Calculated properties

When a C atom (in CH3; bonded to 3 H, and to Si of the surface) of reacted AlMe3 (split into C2H6Al (on F and O) and CH3 (on Si)) on SiO2 (amorphous, 4.1 surface F per nm²) (coverage 0.69 per nm²) is calculated with PBEsol ΔSCF on r2SCAN+rVV10 geometries (remark: its lab check passed, but had no case like this; one small patch, and a learned potential made the glass; the surface is metastable, as it has a lower form; other products may be lower), the BE(C 1s) relative to E_vac of the surface prior to adsorption (single-line experimental calibration) is 290.50 eV.